Calculated properties

Formula, Space group, Case, Theory, Remark, Result
HgCd₂Te₂Se, "Cm, #8", -, r2SCAN+rVV10, -, total magnetic moment per atom 0.00 μ_B/atom
(101)-oriented TiFe₅ surface, "Cmmm, #65", -, r²SCAN, -, γ_surf 2.38 J/m²
β-silicon nitride, -, Be interstitial, "the study of a defect (r2SCAN, against HSE06's band edges)", -, "formation energy of the defect with the Fermi level at mid-gap, under growth conditions that favour it 5.40 eV; interstitial formation energy at mid-gap (elemental reference) 4.29 eV"
(110)-oriented InGaBi₂ surface, "I-42d, #122", -, r2SCAN+rVV10, -, work function 4.18 eV
Hf3ZrN, Cm, (20-1) surface, r²SCAN, -, γ_surf 1.93 J/m²
(10-13)-oriented hP12-tungsten diboride surface, -, -, PBEsol, -, γ_surf 2.77 J/m²
Tl₄V₂O₇ (thallium pyrovanadate), "P-3m1, #164", -, r²SCAN, -, formation energy from the elements -1.88 eV/atom
calcite-type gallium borate, "R-3c, #167", -, G0W0@r2SCAN (with r2SCAN's spin-orbit coupling added), -, calculated lowest direct energy gap at the G0W0 level including spin–orbit interaction 7.27 eV; lowest direct bandgap relative to the fundamental bandgap (one-shot GW with spin-orbit interaction) 0.00 eV
Lu₄SnN₃, "P6₃/mmc, #194", -, r²SCAN, -, total magnetic moment per atom 0.00 μ_B/atom
Hg₄CdTeSe₄, "I-4m2, #119", -, HSE06, -, formation energy from the elements -0.39 eV/atom
(001)-oriented TiNi₆Zn₅ surface, "P2/m, #10", -, RPBE, "on (001), nearest to Ni", RPBE energy barrier for dissociative chemisorption of H₂(g) 0.19 eV
Y₂ScS₃, "P-3m1, #164", -, PBEsol, -, formation energy from the elements -2.09 eV/atom
Hf4N3, R3m, -, r²SCAN, -, atomic volume 13.2 Å³ per atom
HgZn3Te4, Pmn21, Li on Zn's site, a hydrogen-like model (on r2SCAN+rVV10's band mass), a hydrogen-like estimate, depth of the defect's deepest level from the nearer band edge 0.05 eV; EA − EV 0.05 eV
Zr₃SiN, "Cmcm, #63", -, r²SCAN, -, equilibrium crystal shape (ECS) elongation 1.15; ECS flatness 1; Wulff area ratio A_{hkl}/A_total for the dominant form 48 %; ⟨γ⟩_Wulff 1.96 J/m²; formation energy of a 5-nanometer particle -1.035 eV/atom; equilibrium crystal shape (ECS) sphericity Ψ 0.92
Zr3Pt3Sb4, I-43d, Y on Zr's site, a hydrogen-like model (on r2SCAN's band mass), a hydrogen-like estimate, EA − EV 0.01 eV; depth of the defect's deepest level from the nearer band edge 0.01 eV
(103)-oriented Sc₂PdCu surface, "P4/mmm, #123", -, r²SCAN, -, work function 3.58 eV
CaTiMo(AsO₄)₃, "R3c, #161", -, r2SCAN+U, -, D_calc 3.78 g/cm³; formation energy with respect to competing phases 51 meV per atom
(11-20)-oriented Zn₂InGaO₅ surface, "P6₃/mmc, #194", -, r2SCAN+rVV10, -, semilocal ionisation potential IP = E_vac − EV 6.26 eV; semilocal electron affinity χ = E_vac − EC 4.47 eV
Y6In2N, Fm-3m, (110) surface, r²SCAN, -, work function 3.18 eV
AgIn₂SbTe₂, "Cm, #8", -, r2SCAN+rVV10, -, bulk modulus K 44 GPa
La₃SnN₂, "Pmmn, #59", -, HSE06, -, calculated electronic band gap 0.00 eV
(411)-oriented Zr₄TaAl₃ surface, "I4/mcm, #140", -, r²SCAN, "on (411), with the saddle 0.86 eV below the gas", DFT-r2SCAN reaction barrier for H₂O dissociation starting from the free molecule and clean surface 0.00 eV
(10-12)-oriented MAX-phase Mn₂GaC surface, -, -, r2SCAN+rVV10, -, work function 4.29 eV